First-principles data

With optB88-vdW, we obtain for a (010)-oriented surface of monoclinic InSc$_{5}$N$_{6}$ (space group C2/m, #12) (14.5 Å film) a theoretical E$_{g}$^dir of 0.559 eV.
Calculations on the (001) surface of MoP4 (space group C2/c) (10.8 Å film) with DFT-PBEsol yield a mean nearest-neighbor separation of 2.225 Å, a slab thickness between the outermost nuclei of 9.126 Å and a shortest interatomic distance of 2.186 Å.
Calculations on Li on the Fe site (LiFe) in a sheet of iron(II) sulfide (FeS) (12.5% Li) with DFT-PBE yield an average DOS within approximately ±0.4 eV of the Fermi level of 0.578 states/eV per atom.
With DFT-PBE, we obtain for a 2D form of NbTaSeSTe$_{2}$ a WF of 5.10 eV.
Calculations on a 2D form of 3R-MoSSe (space group R3m, #160) (1 layer) with DFT (r2SCAN) (remark: doubtful) yield an E$_{vac}$ − E$_{VBM}$ of 6.22 eV.
With DFT-PBE, we obtain for a (11$\bar{2}$0)-oriented surface of rhombohedral HfPdO$_{3}$ (space group R$\bar{3}$, #148) (5.5 Å film) a slab thickness between the outermost nuclei of 4.507 Å.
When SiO2 (P3221) is measured, the formation enthalpy is -910 kJ/mol, or -3.14 eV/atom (α quartz, 298 K). With DFT-PBEsol, we obtain for α-quartz silica an enthalpy of formation of -2.88 eV per atom.
Calculations on a (111)-oriented surface of diamond cubic silicon (space group Fd$\bar{3}$m, #227) (19.0 Å film, hydrogen-capped) with DFT-PBEsol (remark: doubtful: it includes the strain energy of another functional's geometry) yield a surface energy γ relative to the bulk crystal and gas-phase H$_{2}$ of 0.148 J/m².
With DFT-PBEsol, we obtain for the (010) surface of NbSn2 (space group Fddd) (9.8 Å film) a mean nearest-neighbor separation of 2.797 Å, a slab thickness between the outermost nuclei of 8.342 Å and a shortest interatomic distance of 2.668 Å.
Calculations on monoclinic SnSi$_{7}$C$_{8}$ (space group Cm, #8) with PBEsol+D3(BJ) yield a theoretical largest spacing between adjacent energy levels near the Fermi level of 1.511 eV and a theoretical gap between the highest occupied and lowest unoccupied levels of 1.511 eV.
With WC, we obtain for a (110)-oriented surface of tetragonal AuHf$_{2}$ (space group I4/mmm, #139) (4.5 Å film) an average DOS within approximately ±0.2 eV of the Fermi level of 1.585 states/eV per atom.
With DFT-PBE, we obtain for a (11$\bar{2}$0)-oriented surface of hexagonal AlY$_{2}$ScO$_{6}$ (space group P$\bar{6}$m2, #187) (3.5 Å film) an EA of 2.36 eV.